{"compound": "MnZn3Te4", "space_group": "P-42m", "system": "(110) plane strained biaxially by +1.6%, remaining dimensions unchanged", "method": "DFT-HSE06", "Γ-point frequency of the computational cell's topmost phonon branch [cm^-1]": 201.9, "highest spin magnetic moment among all atomic sites [Bohr magnetons]": 4.631, "E_strained − E_unstrained [meV/atom]": 4.931, "mean in-plane stress σ_∥ (positive = tensile) [GPa]": 1.592}
{"compound": "BaCdGa", "space_group": "P63/mmc", "method": "DFT-HSE06", "theoretical band gap [eV]": 0.00}
{"compound": "Ag2LaYSe4", "space_group": "P2/m", "method": "DFT-PBEsol", "Debye temperature Θ_D from the average sound velocity [K]": 192.4}
{"compound": "Cd2Si", "space_group": "Fm-3m", "method": "DFT (LDA)", "remark": "without LO-TO splitting", "highest-frequency Γ mode without LO–TO splitting [cm^-1]": 200}
{"compound": "Zr2RhHg", "space_group": "P4/mmm", "method": "DFT-r2SCAN", "remark": "doubtful: it relaxed to a cell whose proportions differ from the given one's by over 8%", "lowest optical phonon frequency at Γ (imaginary shown as negative) [cm^-1]": 67.18}
{"compound": "AlAsO4", "space_group": "P3121", "system": "+1.5% biaxial strain in the (0001) plane", "method": "HSE06+BSE", "binding energy E_b of the lowest-energy direct exciton [eV]": 1.545, "E_X (lowest bright state) [eV]": 5.209, "refractive index at 589 nm including excitonic effects": 1.650, "experiment": "unstrained AlAsO4 (trigonal, P3121): refractive index = 1.596 (at 589.6 nm)"}
{"compound": "Ca3GaO", "space_group": "Pm-3m", "method": "PET-OMAD-S (machine-learned potential)", "K_0 [GPa]": 53}
{"compound": "Ti3S2Se4", "space_group": "P3m1", "system": "+0.5% isotropic strain within the (0001) plane", "method": "rVV10", "lowest optical phonon frequency at Γ (imaginary shown as negative) [cm^-1]": 24.99}
{"compound": "hexagonal K3Bi", "space_group": "P63/mmc", "method": "DFT-PBEsol", "G_H [GPa]": 5.86, "Young's modulus (Voigt–Reuss–Hill average) [GPa]": 15.06, "C11 [GPa]": 21.48, "C12 [GPa]": 10.90, "C13 [GPa]": 3.65, "C33 [GPa]": 26.19}
{"compound": "HgSiF6", "space_group": "R-3", "method": "AM05", "theoretical direct band gap [eV]": 3.557}
{"compound": "ordered Ba0.5Ca0.5S", "space_group": "P63/mmc", "method": "DFT (LDA)", "theoretical direct band gap [eV]": 2.483}
{"compound": "MgPb3S2Se2", "space_group": "Pmm2", "method": "PET-OMAD-S (machine-learned potential)", "heat of formation [eV atom⁻¹]": -0.69}
{"compound": "HfSnS4", "space_group": "P3m1", "system": "-1.5% biaxial strain in the (0001) plane", "method": "vdW-DF-C09", "average volume per atom [Å^3/atom]": 21.8}
{"compound": "TaTi3C2N2", "space_group": "P4/mmm", "method": "SevenNet-0 (machine-learned potential)", "G_H [GPa]": 138.6, "Young's modulus (Voigt–Reuss–Hill average) [GPa]": 355.1, "C11 [GPa]": 549.0, "C12 [GPa]": 143.1, "C13 [GPa]": 134.1, "C33 [GPa]": 512.6}
{"compound": "InGa2Al3Sb6", "space_group": "P3m1", "system": "-2% isotropic strain within the (11-20) plane", "method": "DFT (LDA)", "average volume per atom [Å^3/atom]": 28.3}
{"compound": "SnBi4S7", "space_group": "P-3m1", "system": "-1.2% uniaxial strain along [11-20]", "method": "r2SCAN+SOC", "theoretical band gap [eV]": 0.24}
{"compound": "CuIn2AsS2", "space_group": "I-4m2", "method": "DFT-PBEsol", "average volume per atom [Å^3/atom]": 23.1}
{"compound": "Ni3SnN", "space_group": "Pm-3m", "system": "+1.5% isotropic strain within the (111) plane", "method": "DFT-r2SCAN", "a [angstrom]": 3.881, "ρ_calc [g/cc]": 8.780, "mean nearest-neighbor separation [angstrom]": 2.095, "minimum first-shell distance around N [angstrom]": 1.940, "maximum first-shell bond length around nitrogen [angstrom]": 1.940, "strain component in the direction normal to (111) [%]": -1.984}
{"compound": "ordered Mg0.5Zn0.5Hf1.25Zr0.75", "space_group": "Imm2", "method": "DFT (LDA)", "remark": "doubtful: it includes the strain energy of another functional's geometry", "heat of formation [eV atom⁻¹]": -0.06}
{"compound": "Ba2AuP", "space_group": "Fm-3m", "method": "SOGGA11", "CBM effective mass [m_e]": 0.15}
{"compound": "SrCuSn", "space_group": "P63/mmc", "method": "DFT-PBEsol", "resistivity–mean free path product in the basal plane [10⁻¹⁶ Ω m²]": 10.40, "ρ_0λ along c [10⁻¹⁶ Ω m²]": 31.18, "Poisson's ratio (Hill)": 0.318, "polycrystalline longitudinal elastic wave velocity v_l [km/s]": 3.591, "polycrystalline shear wave velocity [km/s]": 1.855, "Debye temperature Θ_D from the average sound velocity [K]": 207.9}
{"compound": "MgTiAuPd", "space_group": "F-43m", "method": "r2SCAN+SOC", "average volume per atom [Å^3/atom]": 16.3}
{"compound": "pyrochlore calcium pyrotantalate", "system": "-4.5% strain along [111], no Poisson relaxation", "method": "DFT-HSE06", "theoretical direct band gap [eV]": 3.719, "E_strained − E_unstrained [meV/atom]": 28.66, "σ (uniaxial, tension positive) [GPa]": -15.92}
{"compound": "Hf4N2AsSb", "space_group": "P-6m2", "method": "SevenNet-l3i5 (machine-learned potential)", "remark": "doubtful: it relaxed to a cell whose proportions differ from the given one's by over 8%", "average volume per atom [Å^3/atom]": 16.1}
{"compound": "RbK2ReO4", "space_group": "I-4", "method": "SevenNet-0 (machine-learned potential)", "K_0 [GPa]": 32}
{"compound": "NbAgCo4", "space_group": "F-43m", "method": "DFT-r2SCAN", "DOS within ~0.2 eV of E_F [states/eV per atom]": 1.020, "electron spin polarization in an energy window around E_F [%]": -59.17, "highest spin magnetic moment among all atomic sites [Bohr magnetons]": 1.772}
{"compound": "ordered CdS0.2Te0.8", "space_group": "R3m", "system": "-0.8% [1-100] uniaxial strain", "method": "Stillinger-Weber (force field)", "E_strained − E_unstrained [meV/atom]": 0.386, "σ (uniaxial, tension positive) [GPa]": -0.474}
{"compound": "ZnGaAlSe3Te", "space_group": "P1", "method": "DFT-PBEsol", "lowest optical phonon frequency at Γ (imaginary shown as negative) [cm^-1]": 70.29, "average high-frequency dielectric constant": 7.923, "mean long-wavelength refractive index": 2.815}
{"compound": "ZrSSe", "space_group": "P21/m", "system": "+1.5% biaxial strain in the (100) plane", "method": "optPBE-vdW", "remark": "without LO-TO splitting", "highest-frequency Γ mode without LO–TO splitting [cm^-1]": 295}
{"compound": "BiSbV2O8", "space_group": "P2", "method": "DFT-r2SCAN", "remark": "doubtful", "reciprocal of the direction-averaged inverse hole effective mass [m_e]": 1.353}
{"compound": "chalcopyrite CuInSe2", "space_group": "I-42d", "method": "DFT-r2SCAN", "remark": "doubtful: the gap is so narrow that the bands may be crossed or inverted", "theoretical direct band gap [eV]": 0.031, "experiment": "band gap = 1.04 eV (chalcopyrite)"}
{"compound": "NiAgIn4", "space_group": "P4/mmm", "method": "DFT-r2SCAN", "heat of formation [eV atom⁻¹]": -0.12}